Within DFT-r2SCAN, RaIr2P2 [P3221] is found to have a K$_0$ of 130 GPa.
Cu$_2$Li$_2$SiTe$_3$Se [Pmn2$_1$] was studied in DFT-r2SCAN, where its K$_0$ equals 44 GPa.
GaPdBa$_2$O$_2$ [P4/nmm] was studied in DFT-r2SCAN, where its K$_0$ equals 83 GPa.
Within DFT-r2SCAN, Sc3Hf6Ti3AsTe23 [P3] is found to have a K$_0$ of 24 GPa.
Within DFT-r2SCAN, ordered Mg$_{0.75}$Zn$_{0.25}$O [Pm$\bar{3}$m] is found to have a K$_0$ of 173 GPa.
Within DFT-r2SCAN, Zn7HfPO4N5 [Cc] is found to have a K$_0$ of 144 GPa.
Within r²SCAN+U, ZnCu$_{16}$Gd$_7$O$_{32}$ [P1] is found to have a K$_0$ of 159 GPa.
Mg2ZrV2O6 [Pnma] was studied in r²SCAN+U, where its K$_0$ equals 154 GPa.
Within DFT-r2SCAN, In$_4$Sc$_6$Ag$_5$Li$_5$O$_{20}$ [C2/m] is found to have a K$_0$ of 116 GPa.
Within DFT-r2SCAN, CuYSi [P6$_3$/mmc] is found to have a K$_0$ of 101 GPa.
Within DFT-r2SCAN, S$_4$O$_{11}$ [P2$_1$] is found to have a K$_0$ of 8 GPa.
Within DFT-r2SCAN, Ni5PdBe4Zn3 [I4mm] is found to have a K$_0$ of 173 GPa.